DFT results

Q: What does r2SCAN give for an O atom (bonded to 2 Ga and 1 Zn; 3.91 Å from the defect) at an O vacancy (charge +2; the missing O was bonded to 2 Ga and 1 Zn; nearest metals Zn at 1.9 Å, Ga at 2.1 Å, Ga at 2.7 Å, In at 3.6 Å and Ga at 3.8 Å) in amorphous form of InGaZnO4 (remark: such values missed their lab check; a learned potential made the glass; includes a lasting rearrangement of the glass)?
A: The ¹⁷O C_Q is 4.62 MHz and the electric field gradient asymmetry parameter is 0.63.

Q: What does LAK on r2SCAN geometries give for an O atom (bonded to 2 In, 1 Ga and 1 Zn; 3.46 Å from the defect) at an O vacancy (charge +2; the missing O was bonded to 1 In and 2 Ga; nearest metals In at 2.2 Å, Ga at 2.7 Å, Ga at 2.8 Å, In at 3.3 Å and Ga at 3.5 Å) in amorphous In-Ga-Zn oxide (In:Ga:Zn = 1:4:1) (remark: such values missed their lab check; a learned potential made the glass)?
A: The ¹⁷O C_Q is -3.68 MHz.

Task: estimate the LAK on r2SCAN geometries result for an O atom (bonded to 4 Zn at 1.85 to 2.02 Å) in a-GaZnO (Ga:Zn = 1:2) (defect-free, melt-quenched sample 1) (remark: such values missed their lab check; a learned potential made the glass).
Answer: ¹⁷O C_Q 2.04 MHz

Task: estimate the HSE06 on r2SCAN geometries result for an O atom (bonded to 1 In and 2 Ga; 2.04 Å from the defect) at interstitial H (charge +1; as a hydroxyl; nearest metals Ga at 2.5 Å, In at 2.7 Å, Zn at 2.7 Å, In at 2.9 Å and Ga at 2.9 Å) in amorphous In-Ga-Zn oxide (In:Ga:Zn = 1:2:1) (remark: such values missed their lab check; a learned potential made the glass).
Answer: ¹⁷O C_Q 3.65 MHz

Q: What does r2SCAN give for an O atom (of a hydroxyl; neighbours Ga at 1.88 Å (which has 4 O), In at 2.13 Å (5 O); H at 0.972 Å; 0.97 Å from the defect) at interstitial H (charge -1; as a hydroxyl; nearest metals Ga at 2.3 Å, In at 2.7 Å, Ga at 2.9 Å, In at 2.9 Å and Ga at 2.9 Å) in amorphous oxide with a metal composition of In:Ga:Zn = 2:2:1 (remark: such values missed their lab check; a learned potential made the glass; metals trap two of the electrons, and in HSE06 such forms are almost never as stable as charge +1; the sign means little, as η is near 1)?
A: The ¹⁷O C_Q is 6.68 MHz and the electric field gradient asymmetry parameter is 0.82.

Q: What does r2SCAN give for an O atom (bonded to 1 In and 3 Zn at 1.95 to 2.25 Å) in amorphous In-Zn oxide (In:Zn = 1:3) (defect-free, quenched sample 3) (remark: such values missed their lab check; a learned potential made the glass)?
A: The ¹⁷O C_Q is -1.12 MHz and the electric field gradient asymmetry parameter is 0.50.

Q: What does HSE06 on r2SCAN geometries give for an O atom (bonded to 1 In, 1 Ga and 1 Zn; 3.46 Å from the defect) at interstitial H (charge -1; as H on metal; nearest metals In at 2.0 Å, In at 2.0 Å, In at 2.5 Å, In at 3.0 Å and Zn at 3.1 Å) in amorphous oxide with a metal composition of In:Ga:Zn = 10:1:1 (remark: such values missed their lab check; a learned potential made the glass; usually not the lowest form at this charge)?
A: The ¹⁷O C_Q is 5.79 MHz.

Task: estimate the LAK on r2SCAN geometries result for an O atom (bonded to 3 Ga; 3.46 Å from the defect) at interstitial H (charge +1; as a hydroxyl; nearest metals Ga at 2.3 Å, Zn at 2.3 Å, Ga at 2.4 Å, Ga at 2.6 Å and Zn at 2.8 Å) in a-GaZnO (Ga:Zn = 1:1) (remark: such values missed their lab check; a learned potential made the glass).
Answer: ¹⁷O C_Q 5.67 MHz